DFT results

crystal; space group; system; method; result
ordered ZrGe₀.₅Si₀.₅S; P4̄m2; +0.8% (001) biaxial strain; LAK; calculated band gap 0.00 eV
Sb₂Se₃; -; 2D sheet; DFT (PBE); electron affinity 4.45 eV
ZrMoSe3Te; P3m1; -0.8% biaxial strain in the (0001) plane; r2SCAN meta-GGA; density of states within about 0.2 eV of the Fermi level 0.357 states/eV per atom
Ga₄Al₂P₅As; Cm; under biaxial strain of +2% in the (001) plane, other dimensions fixed; r2SCAN meta-GGA; mean electron mass 0.24 electron masses